1. Au(100)|NiO|NiO|NiO at +0.2% strain: PBE+U work function 4.00 eV, ordering energy 73.1 meV, film's stress -0.966 N/m, work of separation 0.382 J/m²
2. Rh/Ni1/Co3/Ir2/Zn1 at −1.5% strain: spin-polarised PBEsol work function 4.62 eV, cap's work of separation 5.60 J/m²
3. Ag(100)|NiO|MgO|NiO: our DFT code (r2SCAN) work function 3.90 eV, ordering energy 158 meV, film's stress 5.00 N/m, work of separation 0.993 J/m²
4. Ag(100)|NiO|NiO|NiO at +1% strain: PBE+U work function 3.64 eV, ordering energy 69.6 meV, film's stress 0.577 N/m, work of separation 0.492 J/m²
5. Rh/Ni2/Co1/Re1 stack under −0.5% strain: spin-polarised PBEsol work function 5.50 eV, cap's work of separation 7.07 J/m²
6. Ag(100)|MgO|MnO|NiO at −0.5% strain: VASP (PBE+U) work function 3.72 eV, ordering energy 52.6 meV, work of separation 0.432 J/m²
7. MgO/NiO/ZnO/Pt(100) slab strained 2% in tension: our DFT code (PBE) work function 3.25 eV, ordering energy 53.9 meV, film's stress -3.14 N/m, work of separation 2.58 J/m²
8. Ag(100)|NiO|NiO|MnO at +2% strain: our DFT code (r2SCAN) work function 3.23 eV, ordering energy 82.2 meV, film's stress 4.71 N/m, work of separation 0.985 J/m²